We ran B3LYP-D4/C-PCM with no outer waters on [Al(C4H5NO4)(H2O)3]⁺ in aqueous solution (octahedral, singlet, ligand bound by 1 amine N and 2 carboxyl O; ligand, in any protonation state: L-aspartate) and found that its shortest bond length from Al to the ligand's carboxyl O is 1.847 Å, its longest bond length from Al to the ligand's carboxyl O is 1.876 Å, its bond length from Al to the ligand's amine N is 2.006 Å, its shortest bond length from Al to water is 1.926 Å and its longest bond length from Al to water is 1.939 Å.